At the optB88-vdW level, TaNbN2 [P-6m2] (+1% uniaxial strain along [0001]) shows a density of states within about 0.2 eV of the Fermi energy of 0.059 states/eV per atom, a strain energy per atom of 2.382 meV per atom and a uniaxial stress (tension positive) of 7.220 GPa.

At the DFT (PBEsol) level, NdRh3C [Pm-3m, no. 221] (remark: doubtful) shows a density of states within about 0.2 eV of the Fermi energy of 5.032 states/eV per atom.